First-principles data

GGA-PBEsol predicts that a neutral Sn$_\text{i}$ center in ordered Sn$_{0.125}$Ge$_{0.8125}$Si$_{0.0625}$ (Cm, monoclinic) (32-atom cell, μ$_{i}$ = μ$_{i}$(pure element)) (remark: doubtful: it relaxed to a cell whose proportions differ from the given one's by over 8%) has a formation energy of 2.88 eV.
r2SCAN+rVV10 predicts that a neutral Ge interstitial in GeSb4S7 (P-3m1) (36-atom cell, from the pure elements) (remark: doubtful: it includes the strain energy of another functional's geometry) has a formation energy of 1.86 eV.
r²SCAN predicts that a neutral V$_\text{As}$ center in SnAs (I4mm, tetragonal) (tin-rich, 32 atoms/cell) has a formation energy of 0.97 eV.
LDA predicts that a neutral V$_\text{Ag}$ center (site 2 of 3) in Mg$_{4}$Ag$_{3}$In (P4/mmm, tetragonal) (64-atom cell, μ$_{i}$ = μ$_{i}$(pure element)) (remark: doubtful: it includes the strain energy of another functional's geometry) has a formation energy of 0.87 eV.
r2SCAN+rVV10 predicts that a neutral Co-on-Nb antisite in NbCo2Cu (Fm-3m) (32-atom cell, from the pure elements) (remark: doubtful) has a formation energy of 0.52 eV.
MACE-MPA-0 (machine-learned potential) predicts that a neutral V$_\text{Sb}$ center in Ba$_{7}$BiSb$_{2}$O$_{2}$ (I4/mmm, tetragonal) (24-atom cell, μ$_{i}$ = μ$_{i}$(pure element)) has a formation energy of 3.69 eV.
HSE predicts that a neutral V$_\text{O}$ center in tausonite (SrTiO$_{3}$) (40-atom cell, μ$_{i}$ = μ$_{i}$(pure element)) (remark: doubtful: it includes the strain energy of another functional's geometry) has a formation energy of 6.21 eV.
PET-OMat-S (machine-learned potential) gives a neutral v$_\text{Nb}$ center (site 3 of 5) in Nb$_{14}$VPt (P4/mmm, tetragonal) (32-atom cell, μ$_{i}$ = μ$_{i}$(pure element)) a formation energy of 2.15 eV.
optB88-vdW predicts that a neutral Sr vacancy in Sr3AlO (Pm-3m) (40-atom cell, from the pure elements) (remark: doubtful) has a formation energy of 1.99 eV.
r2SCAN+SOC predicts that a neutral V$_\text{Te}$ center (site 3 of 4) in SnGe$_{5}$Te$_{6}$ (Pm, monoclinic) (24-atom cell, μ$_{i}$ = μ$_{i}$(pure element)) (remark: doubtful: it includes the strain energy of another functional's geometry) has a formation energy of 1.66 eV.
SOGGA11 gives neutral antisite rhodium on the zinc sublattice in Rh2ZnB (P21/m) (pure-element reservoirs, 32-atom supercell) (remark: doubtful: it includes the strain energy of another functional's geometry) a formation energy of 1.19 eV.
WC predicts that a neutral Cd vacancy (site 2 of 3) in Cd3Hg3S5Se (P1) (36-atom cell, from the pure elements) (remark: doubtful: it includes the strain energy of another functional's geometry) has a formation energy of 3.30 eV.
GGA-PBEsol gives a neutral Al$_\text{Mn}$ center (site 2 of 2) in Mn$_{4}$CuAl$_{5}$ (P4/mmm, tetragonal) (40-atom cell, μ$_{i}$ = μ$_{i}$(pure element)) a formation energy of 0.55 eV.
GGA-PBEsol predicts that a neutral V$_\text{Ge}$ center (site 8 of 15) in ordered Ge$_{0.9375}$Si$_{0.0625}$ (P1, triclinic) (germanium-rich, 32 atoms/cell) (remark: doubtful) has a formation energy of 2.07 eV.
WC gives a neutral La$_\text{Ga}$ center (site 1 of 4) in La$_{2}$Au$_{3}$Ga$_{5}$ (P-4m2, tetragonal) (30-atom cell, μ$_{i}$ = μ$_{i}$(pure element)) (remark: doubtful: it includes the strain energy of another functional's geometry) a formation energy of -0.07 eV.
GGA-PBEsol gives a neutral Se$_\text{Pb}$ center (site 4 of 6) in Pb$_{6}$SnSe$_{4}$Te$_{3}$ (Cm, monoclinic) (42-atom cell, μ$_{i}$ = μ$_{i}$(pure element)) (remark: doubtful) a formation energy of 2.20 eV.
r²SCAN predicts that a neutral V$_\text{Sb}$ center (site 2 of 3) in Sr$_{2}$PtNi$_{3}$Sb$_{4}$ (P-4m2, tetragonal) (30-atom cell, μ$_{i}$ = μ$_{i}$(pure element)) has a formation energy of 1.42 eV.
LDA predicts that a neutral V$_\text{Ge}$ center (site 4 of 8) in Ge$_{8}$S$_{3}$Se$_{4}$Te (Pm, monoclinic) (32-atom cell, μ$_{i}$ = μ$_{i}$(pure element)) (remark: doubtful: it includes the strain energy of another functional's geometry) has a formation energy of 1.05 eV.
GGA-PBEsol predicts that a neutral Ti-on-Zr antisite (site 3 of 4) in Zr5Ti3N4 (Pmm2) (36-atom cell, from the pure elements) has a formation energy of -0.14 eV.
optB88-vdW predicts that a neutral O vacancy (site 2 of 5) in PbGe4O9 (C2) (28-atom cell, from the pure elements) (remark: doubtful: it includes the strain energy of another functional's geometry) has a formation energy of 3.15 eV.
MACE-MPA-0 (machine-learned potential) predicts that a neutral V$_\text{Se}$ center (next to 4 Pb and 2 Sn) in PbSnSeTe (Pmm2, orthorhombic) (32-atom cell, μ$_{i}$ = μ$_{i}$(pure element)) has a formation energy of 1.98 eV.
r²SCAN predicts that a neutral V$_\text{Cr}$ center in CrMn$_{2}$Al (P4/mmm, tetragonal) (32-atom cell, μ$_{i}$ = μ$_{i}$(pure element)) (remark: doubtful) has a formation energy of 1.05 eV.
MS-PBEl gives a neutral Mo$_\text{Zr}$ center (8-fold site) in Zr$_{3}$MoRh$_{2}$ (P4/mmm, tetragonal) (24-atom cell, μ$_{i}$ = μ$_{i}$(pure element)) (remark: doubtful: it includes the strain energy of another functional's geometry) a formation energy of 2.86 eV.
GGA-PBEsol predicts that a neutral V$_\text{Ba}$ center in BaSrPt (P3m1, trigonal) (27-atom cell, μ$_{i}$ = μ$_{i}$(pure element)) has a formation energy of 2.70 eV.
HSE predicts that a neutral K$_\text{Ag}$ center in Rb$_{2}$KAg$_{3}$Sb$_{2}$ (R-3m, rhombohedral) (32-atom cell, μ$_{i}$ = μ$_{i}$(pure element)) (remark: doubtful: it includes the strain energy of another functional's geometry) has a formation energy of 0.73 eV.
GGA-PBEsol gives a neutral Ti$_\text{Nb}$ center in HfTi$_{4}$NbN$_{6}$ (P4mm, tetragonal) (48-atom cell, μ$_{i}$ = μ$_{i}$(pure element)) (remark: doubtful) a formation energy of -1.54 eV.
r²SCAN predicts that a neutral V$_\text{Mn}$ center in Hf$_{5}$MnSb$_{2}$ (C2/c, monoclinic) (32-atom cell, μ$_{i}$ = μ$_{i}$(pure element)) (remark: doubtful) has a formation energy of 3.02 eV.
MACE-MPA-0 (machine-learned potential) gives a neutral V$_\text{In}$ center (site 3 of 4) in IrIn$_{5}$ (Pmma, orthorhombic) (indium-rich, 24 atoms/cell) a formation energy of 0.43 eV.
LDA predicts that a neutral Zn$_\text{i}$ center in ZnIn$_{5}$Te$_{8}$ (C2, monoclinic) (28-atom cell, μ$_{i}$ = μ$_{i}$(pure element)) (remark: doubtful: it includes the strain energy of another functional's geometry) has a formation energy of 0.71 eV.
optB88-vdW predicts that a neutral V$_\text{As}$ center (next to 6 Hf) in HfZrSbAs (P-3m1, trigonal) (32-atom cell, μ$_{i}$ = μ$_{i}$(pure element)) (remark: doubtful: it includes the strain energy of another functional's geometry) has a formation energy of 4.18 eV.
AM05 gives a neutral C$_\text{i}$ center in AlB2-type MoB$_{2}$ (molybdenum-rich, 24 atoms/cell) (remark: doubtful: it includes the strain energy of another functional's geometry) a formation energy of 4.44 eV.
GGA-PBEsol gives a neutral Zn$_\text{Cd}$ center in ordered Zn$_{0.25}$Cd$_{0.75}$Se (P-43m, cubic) (32-atom cell, μ$_{i}$ = μ$_{i}$(pure element)) a formation energy of -0.15 eV.